Simulation summary

| Compound | Space group | Functional | Energy of mixing from LiNbO3 and LiTaO3 in the R-3 structure [meV/atom] |
|---|---|---|---|
| Li2TaNbO6 | R3 | PBE | 1.095 |